RhCo [C2/m, monoclinic] was studied in MACE-MPA-0 (machine-learned potential), where its ΔHf equals 0.05 eV atom⁻¹.
Within LDA, Ge3Si3N8 [C2] is found to have a ΔHf of -1.00 eV atom⁻¹.
Within r2SCAN+rVV10, Ti2VN3 [I4/mmm, tetragonal] (remark: doubtful: it includes the strain energy of another functional's geometry) is found to have a ΔHf of -1.78 eV atom⁻¹.
TiO2 [P3_221, trigonal] was studied in LAK (remark: doubtful: it includes the strain energy of another functional's geometry), where its ΔHf equals -3.24 eV atom⁻¹. Measurements on TiO2 (tetragonal (γ)) find a formation enthalpy of -944 kJ/mol (298 K).
Y2ClF [R3m, rhombohedral] was studied in PET-MAD-S 1.6 (machine-learned potential), where its ΔHf equals -2.22 eV atom⁻¹.
tetragonal perovskite SrHfO3 was studied in PBEsol, where its ΔHf equals -3.48 eV atom⁻¹. When SrHfO3 (Pnma) is measured, the formation enthalpy is -426.26 kcal/mol (298 K).
ordered In0.4Ga0.2Al0.4Sb [Cm, monoclinic] was studied in PET-OMat-S (machine-learned potential), where its ΔHf equals -0.12 eV atom⁻¹.
Within PBE, ordered Hf0.5Ti0.5Si [Pmc2_1, orthorhombic] is found to have a ΔHf of -0.77 eV atom⁻¹.
YNiRh4 [Cmmm, orthorhombic] was studied in PBEsol, where its ΔHf equals -0.28 eV atom⁻¹.
K2NaTaNb2O9 [Pm, monoclinic] was studied in PBE, where its ΔHf equals -2.58 eV atom⁻¹.
Within PBE+D3, In3P2As [Cm, monoclinic] is found to have a ΔHf of -0.25 eV atom⁻¹.
Within PBE, VNbN2 [P3m1] is found to have a ΔHf of -0.81 eV atom⁻¹.